First-principles data

According to r2SCAN meta-GGA, amorphous Ti₀.₈Ca₀.₂O₁.₈/Si (remark: a learned potential made the glass; this method failed its lab check) has a dielectric layer mass density of 3.295 g cm⁻³ and an electronic dielectric constant of the gate insulator of 4.265.

At the r2SCAN meta-GGA level, amorphous Al₀.₇Y₀.₃O₁.₅/4H-SiC (remark: a learned potential made the glass) shows a dielectric layer mass density of 3.710 g cm⁻³ and an electronic dielectric constant of the gate insulator of 3.046.

At the r2SCAN meta-GGA level, amorphous SrO/InAs (remark: a learned potential made the glass; this method failed its lab check) shows a dielectric layer mass density of 4.264 g cm⁻³ and an electronic dielectric constant of the gate insulator of 3.365.

According to r2SCAN meta-GGA, amorphous Ba₀.₆Al₀.₄O₁.₂/GaN (remark: a learned potential made the glass) has a dielectric layer mass density of 4.589 g cm⁻³ and an electronic dielectric constant of the gate insulator of 3.132.

At the r2SCAN meta-GGA level, amorphous CaO/Si₃Ge (remark: a learned potential made the glass; this method failed its lab check) shows a dielectric layer mass density of 2.974 g cm⁻³ and an electronic dielectric constant of the gate insulator of 3.377.

According to r2SCAN meta-GGA, amorphous Al0.8Ga0.2O1.5 on Si (remark: a learned potential made the glass; this method failed its lab check) has a dielectric layer mass density of 3.468 g cm⁻³ and an electronic dielectric constant of the gate insulator of 2.853.

According to r2SCAN meta-GGA, amorphous Ba₀.₈Ta₀.₂O₁.₃/GaN (remark: a learned potential made the glass) has a dielectric layer mass density of 5.574 g cm⁻³ and an electronic dielectric constant of the gate insulator of 3.395.

At the r2SCAN meta-GGA level, amorphous Sc₀.₈Si₀.₂O₁.₆/4H-SiC (remark: a learned potential made the glass) shows a dielectric layer mass density of 3.435 g cm⁻³ and an electronic dielectric constant of the gate insulator of 3.733.

At the r2SCAN meta-GGA level, amorphous AlNbO4 on InAs (remark: a learned potential made the glass; this method failed its lab check) shows a dielectric layer mass density of 3.511 g cm⁻³ and an electronic dielectric constant of the gate insulator of 3.348.

According to r2SCAN meta-GGA, amorphous Al₀.₇Sc₀.₃O₁.₂₉N₀.₁₄/GaN (remark: a learned potential made the glass) has a dielectric layer mass density of 3.286 g cm⁻³ and an electronic dielectric constant of the gate insulator of 3.414.